Computed values

Q: What does PBE0-D3(BJ) give for the gas-phase reaction TeBr → Te + Br (remark: spin-orbit coupling is treated only roughly)?
A: The reactant Te-Br distance to the leaving group is 2.456 Å, the overall Wiberg-Mayer bond order between the leaving ligand and the rest of the complex is 1.11, the compliance-based force constant of the bond that breaks is 221 N/m, the q_Bader(leaving ligand) in the reactant is -0.32 e and the electronic bond dissociation energy without fragment relaxation is 247 kJ/mol.